Simulation summary

Formula & Case & Theory & Remark & in-plane IR intensity per cell (x + y) [km/mol] \\
\hline
Q³ α-cristobalite SiO$_{2}$(101) surface (4.9 SiOH nm⁻²) & band of the umbrella of CH3 bonded to C (mixed with the wag of CH2 bonded to C and N; 2 modes per cell) at the reacting site after the step O-H* + SiMe3(NEt2) → O-SiMe2(NEt2)* + CH4, 1.6 nm² per periodic cell & PBEsol & not checked against measurements; the product may have lower forms; rough, from few k-points & 2.0 \\